Computed values

We ran ωB97M-V/SMD//B3LYP-D4 with no outer waters on the aqueous conversion of [Zn(C3H5NO2S)(H2O)2] (distorted trigonal bipyramidal, singlet, ligand bound by 1 amine N, 1 carboxyl O and 1 thiol S) to [Zn(C3H5NO2S)(H2O)4] (octahedral, singlet, ligand bound by 1 amine N and 1 thiol S) (balanced by liquid water; ligand, in any protonation state: L-cysteinate) (remark: not checked against measurements) and found that its ΔG°(25 °C) is 14.4 kJ/mol. We ran LC-ωPBE-D3(BJ)/SMD//B3LYP-D4 with no outer waters on the aqueous conversion of [GeCl(H2O)2]⁺ (trigonal pyramidal, singlet) to [GeCl(H2O)3]⁺ (seesaw, singlet) (balanced by liquid water) (remark: not checked against measurements) and found that its ΔG°(25 °C) is 9.0 kJ/mol. When the aqueous conversion of [In(CH3S)(H2O)5]²⁺ (distorted octahedral, singlet, ligand bound by 1 thiol S) to [In(CH3S)(H2O)6]²⁺ (pentagonal bipyramidal, singlet, ligand bound by 1 thiol S) (balanced by liquid water; ligand, in any protonation state: methanethiolate) is calculated with ωB97M-V/SMD//B3LYP-D4 with no outer waters (remark: not checked against measurements), the ΔG°(25 °C) is 17.7 kJ/mol. We ran r2SCAN-D4/SMD//B3LYP-D4 with no outer waters on the aqueous conversion of [Mn(C4H4O6)(H2O)3] (octahedral, sextet, ligand bound by 1 alcohol OH and 2 carboxyl O, protonated at alcohol O and coordinated alcohol O) to [Mn(C4H4O6)(H2O)5] (octahedral, sextet, ligand bound by 1 carboxyl O, protonated at alcohol O ×2) (balanced by liquid water; ligand, in any protonation state: L-tartrate) (remark: not checked against measurements) and found that its ΔG°(25 °C) is 9.0 kJ/mol. When the aqueous conversion of [Ce(C2HO4)(H2O)7]²⁺ (capped square antiprismatic, doublet, ligand bound by 2 carboxyl O, protonated at carboxyl O) to [Ce(C2HO4)(H2O)8]²⁺ (tricapped trigonal prismatic, doublet, ligand bound by 1 carboxyl O, protonated at carboxyl O) (balanced by liquid water; ligand, in any protonation state: oxalate) is calculated with PBE0-D3(BJ)/SMD//B3LYP-D4 with no outer waters (remark: not checked against measurements), the ΔG°(25 °C) is 10.0 kJ/mol. We ran PBE0-D3(BJ)/SMD//B3LYP-D4 with no outer waters on the aqueous conversion of [Co(NH3)(H2O)5]²⁺ (octahedral, quartet) to [Co(NH3)(H2O)4]²⁺ (trigonal bipyramidal, quartet) (balanced by liquid water) (remark: not checked against measurements) and found that its ΔG°(25 °C) is 14.8 kJ/mol. When the aqueous conversion of [AlF3(OH)(H2O)]⁻ (trigonal bipyramidal, singlet) to [AlF3(OH)]⁻ (tetrahedral, singlet) (balancing H2O in the liquid state) is calculated with ωB97M-V/SMD//B3LYP-D4 with 12 explicit outer waters and a learned potential's vibrations (remark: not checked against measurements; unsure by about 10 kJ/mol), the ΔG°(25 °C) is 10.0 kJ/mol. When the aqueous conversion of [Hg(C3H4N2)(H2O)5]²⁺ (distorted octahedral, singlet, ligand bound by 1 ring N, protonated at ring N) to [Hg(C3H4N2)(H2O)2]²⁺ (T-shaped, singlet, ligand bound by 1 ring N, protonated at ring N) (balanced by liquid water; ligand, in any protonation state: imidazole) is calculated with PBE0-D3(BJ)/SMD//B3LYP-D4 with no outer waters (remark: not checked against measurements), the ΔG°(25 °C) is -4.0 kJ/mol.